## saddle point for the gas-phase SiCl4 + AlH(CH3)2 → SiHCl3 + Al(CH3)2Cl ligand-exchange reaction, singlet PES, step 1/2
ωB97X-D3(BJ) results
imaginary frequency ν‡ (absolute value): 184 1/cm
total Hirshfeld charge of the reactant 1 fragment: 0.12 e

## gas-phase dissociative ionization e⁻ + AsCl2(OEt) → AsCl(OEt) + Cl⁺ + 2 e⁻
B2GP-PLYP-D3(BJ)//ωB97X-D3(BJ) results
remark: not checked against measurements
Eth (thermochemical, 0 K): 16.25 eV

## H2S on the bare rhodium (111) surface, molecular adsorbate, areal density 1.01 nm⁻²
vdW-DF2 results
remark: the same calculation in r2SCAN+rVV10 missed its lab check; at best metastable, as a reacted form is lower in r2SCAN+rVV10
electronic adsorption energy ΔE_ads, exothermic negative: -0.38 eV

## gas-phase dissociative ionization e⁻ + Ni(allyl)2 → Ni(allyl) + allyl⁺ + 2 e⁻
r2SCAN-D4//ωB97X-D3(BJ) results
remark: not checked against measurements
Eth (thermochemical, 0 K): 11.95 eV